DFT results

Mg₂Pt₉Au [No. 123] | HSE | theoretical E_gap 0.00 eV
CaMg₂Ge₂ [No. 139], using the BaMg₂Ge₂ cell parameters | LDA+U+SOC | average DOS within approximately ±0.2 eV of the Fermi level 0.332 states/eV per atom